SnGeW₂O₁₀ in Pm, monoclinic
functional: DFT (PBE)
average nearest-neighbor distance around Sn (CN = 5): 2.040 Å
average nearest-neighbor distance around Ge (CN = 5): 1.865 Å

KScHfSnO₆ in Pm, monoclinic
functional: DFT (PBE)
average nearest-neighbor distance around Sn (CN = 5): 2.038 Å
average nearest-neighbor distance around Hf (CN = 5): 2.022 Å